Calculations on MgZnS2 (I-42d) with r²SCAN+D4 yield a calculated band gap of 3.45 eV. Calculations on Co4Pt6Ni2Cu3Au (P1) with HSE06 hybrid DFT yield a calculated band gap of 0.00 eV. With HSE06 hybrid DFT, we obtain for the (010) surface of Ga5P4Sb (Cm) (3.9 Å film) a calculated band gap of 2.40 eV. With mBEEF, we obtain for the (100) surface of AcZnPO (P4/nmm) (6.1 Å film) a calculated band gap of 1.14 eV. Calculations on Fe5Ag4Ni (Pmmm) with r2SCAN meta-GGA yield a calculated band gap of 0.00 eV. With r2SCAN meta-GGA, we obtain for the (100) surface of Pu2Pt2In (P4/mbm) (11.3 Å film) (remark: not the ground state) a calculated band gap of 0.00 eV. Calculations on InGaTeS (Ima2, No. 46) with MS1 yield a calculated band gap of 0.00 eV. Calculations on the (100) surface of GaAl$_{4}$PAs$_{4}$ (Imm2, No. 44) (8.0 Å film) with HSE06 hybrid DFT yield a calculated band gap of 1.90 eV. Calculations on the (11$\bar{2}$0) surface of InGaF$_{6}$ (R$\bar{3}$, No. 148) (10.3 Å film) with DFT-LDA yield a calculated band gap of 3.11 eV. Calculations on the (001) surface of FeTeO$_{3}$F (P2$_{1}$/c, No. 14) (18.5 Å film) with r²SCAN+rVV10 (remark: not the ground state) yield a calculated band gap of 1.02 eV. With r²SCAN-L, we obtain for V3Cr2Al (P4/mmm) a calculated band gap of 0.00 eV. With HISS, we obtain for the (0001) surface of TaRh$_{3}$ (P6$_{3}$/mmc, No. 194) (11.0 Å film) a calculated band gap of 0.00 eV. With HSE06 hybrid DFT, we obtain for the (10$\bar{1}$0) surface of NbAuSe$_{2}$ (P6$_{3}$/mmc, No. 194) (8.9 Å film) a calculated band gap of 0.00 eV. With r2SCAN meta-GGA, we obtain for the (010) surface of LaRuSi$_{2}$ (P2$_{1}$/m, No. 11) (6.1 Å film) a calculated band gap of 0.00 eV. With HSE06@PBE, we obtain for SnSiO$_{4}$ (Cmmm, No. 65) a calculated band gap of 4.13 eV. Calculations on the (100) surface of Pb$_{2}$CdS$_{3}$ (Immm, No. 71) (6.0 Å film) with r2SCAN meta-GGA yield a calculated band gap of 0.00 eV. Calculations on SrCu$_{4}$Ga$_{4}$ (I4/m, No. 87) with BEEF-vdW yield a calculated band gap of 0.00 eV. Calculations on PdPtSi4 (Fdd2) with HSE06 hybrid DFT yield a calculated band gap of 0.00 eV. Calculations on the (010) surface of CsThS$_{2}$F (P2$_{1}$/m, No. 11) (10.4 Å film) with r2SCAN meta-GGA yield a calculated band gap of 2.39 eV. Calculations on NbW6Al (C2/m) with HISS yield a calculated band gap of 0.00 eV. Calculations on CdSnAsSb (Cm, No. 8) with rev-vdW-DF2 yield a calculated band gap of 0.00 eV. With HSE06 hybrid DFT, we obtain for Pb2Mg2TeSSe2 (P-1, no. 2) a calculated band gap of 1.41 eV. With r²SCAN+SOC, we obtain for the (010) surface of Sc$_{3}$Hf$_{2}$ZrN$_{6}$ (C2/m, No. 12) (9.5 Å film) a calculated band gap of 0.00 eV. Calculations on a free-standing 2D crystal of ZrS$_{2}$Br$_{2}$ (C2/m, No. 12) (1 layer) with HSE06+D3 yield a calculated band gap of 2.55 eV. With BEEF-vdW, we obtain for the (100) surface of Ba$_{2}$Ag$_{3}$Se$_{2}$S$_{2}$ (I4/mmm, No. 139) (4.8 Å film) a calculated band gap of 0.00 eV. With r2SCAN meta-GGA, we obtain for SrCa$_{3}$Ag$_{3}$Pd (Pmm2, No. 25) a calculated band gap of 0.00 eV. Calculations on the (010) surface of Zr8CN2 (C2/m) (7.7 Å film) with HSE06 hybrid DFT yield a calculated band gap of 0.00 eV. With r2SCAN meta-GGA, we obtain for the (100) surface of V4NiGa (Cmmm) (9.8 Å film) a calculated band gap of 0.00 eV. With HSEsol, we obtain for the (100) surface of Ga5PAs2Sb2 (I-4m2) (8.2 Å film) a calculated band gap of 1.16 eV. With r2SCAN meta-GGA, we obtain for BaGaAlSeS$_{3}$ (Aem2, No. 39) a calculated band gap of 2.91 eV. Calculations on the (11-20) surface of Na6AsBi (P-6m2) (13.1 Å film) with HSE06 hybrid DFT yield a calculated band gap of 0.38 eV. With HSE06 hybrid DFT, we obtain for the (110) surface of W$_{5}$RuPt$_{4}$ (P4/mmm, No. 123) (7.7 Å film) a calculated band gap of 0.00 eV.